Q: What does LAK on r2SCAN geometries give for a Zn atom (bonded to 4 O; 3.93 Å from the defect) at an O vacancy (charge 0; the missing O was bonded to 1 In and 3 Zn; nearest metals In at 1.5 Å, Zn at 2.0 Å, Zn at 2.1 Å, Zn at 2.2 Å and Ga at 3.9 Å) in am-InGaZnO<sub>4</sub> (remark: such values missed their lab check; a learned potential made the glass)?
A: The ⁶⁷Zn quadrupole coupling C_Q (eQV_zz/h) is 15.0 MHz.

Task: estimate the LAK on r2SCAN geometries result for a Zn atom (bonded to 4 O; 3.83 Å from the defect) at an O vacancy (charge 0; the missing O was bonded to 2 Ga and 1 Zn; nearest metals Zn at 1.6 Å, Ga at 1.6 Å, Ga at 2.7 Å, Zn at 3.7 Å and Ga at 3.7 Å) in amorphous Ga-Zn oxide (Ga:Zn = 1:1) (remark: such values missed their lab check; a learned potential made the glass; the sign means little, as η is near 1).
Answer: ⁶⁷Zn quadrupole coupling C_Q (eQV_zz/h) -19.5 MHz

Task: estimate the HSE06 on r2SCAN geometries result for a Zn atom (bonded to 4 O; 2.71 Å from the defect) at an O vacancy holding one H (charge -1; as H on metal; the missing O was bonded to 4 Zn; nearest metals Zn at 1.5 Å, Zn at 1.7 Å, In at 2.1 Å, Zn at 2.7 Å and Zn at 3.3 Å) in amorphous In-Ga-Zn oxide (In:Ga:Zn = 1:1:4) (remark: such values missed their lab check; a learned potential made the glass; it may ionize in a larger cell; metals trap two of the electrons, and in HSE06 such forms are almost never as stable as charge +1).
Answer: ⁶⁷Zn quadrupole coupling C_Q (eQV_zz/h) 28.3 MHz

Task: estimate the HSE06 on r2SCAN geometries result for a Zn atom (bonded to 4 O; 3.47 Å from the defect) at an O vacancy (charge 0; the missing O was bonded to 4 Zn; nearest metals Zn at 1.4 Å, Zn at 1.9 Å, Zn at 1.9 Å, Ga at 3.3 Å and Zn at 3.5 Å) in a-Ga-Zn-O (cation ratio Ga:Zn = 1:5) (remark: such values missed their lab check; a learned potential made the glass).
Answer: ⁶⁷Zn quadrupole coupling C_Q (eQV_zz/h) 15.9 MHz

Q: What does HSE06 on r2SCAN geometries give for a Zn atom (bonded to 4 O; 3.94 Å from the defect) at interstitial H (charge +1; as a hydroxyl; nearest metals Zn at 2.3 Å, Zn at 2.4 Å, Ga at 2.5 Å, Zn at 2.5 Å and Zn at 2.6 Å) in a-Ga-Zn-O (cation ratio Ga:Zn = 1:2) (remark: such values missed their lab check; a learned potential made the glass)?
A: The ⁶⁷Zn quadrupole coupling C_Q (eQV_zz/h) is 23.7 MHz.

Task: estimate the LAK on r2SCAN geometries result for a Zn atom (bonded to 4 O; to 5 O without the defect; 2.34 Å from the defect) at an O vacancy holding two H (charge +2; as one H on metal and a hydroxyl; the missing O was bonded to 3 In; nearest metals In at 1.8 Å, In at 2.5 Å, In at 2.7 Å, Zn at 3.3 Å and In at 3.5 Å) in a-InGaZnO (In:Ga:Zn = 3:1:1) (remark: such values missed their lab check; a learned potential made the glass).
Answer: ⁶⁷Zn quadrupole coupling C_Q (eQV_zz/h) 31.9 MHz

Task: estimate the LAK on r2SCAN geometries result for a Zn atom (bonded to 4 O; to 5 O without the defect; 3.23 Å from the defect) at an O vacancy holding one H (charge +1; as H on metal; the missing O was bonded to 3 In and 1 Zn; nearest metals In at 2.0 Å, In at 2.3 Å, In at 2.5 Å, Zn at 2.6 Å and Zn at 2.6 Å) in amorphous In-Zn oxide (In:Zn = 1:1) (remark: such values missed their lab check; a learned potential made the glass).
Answer: ⁶⁷Zn quadrupole coupling C_Q (eQV_zz/h) -21.4 MHz

Task: estimate the LAK on r2SCAN geometries result for a Zn atom (bonded to 4 O; 3.16 Å from the defect) at an O vacancy (charge +2; the missing O was bonded to 1 In and 3 Zn; nearest metals Zn at 2.2 Å, In at 2.4 Å, Zn at 2.8 Å, Ga at 3.0 Å and Zn at 3.0 Å) in amorphous In-Ga-Zn oxide (In:Ga:Zn = 1:3:6) (remark: such values missed their lab check; a learned potential made the glass).
Answer: ⁶⁷Zn quadrupole coupling C_Q (eQV_zz/h) 24.9 MHz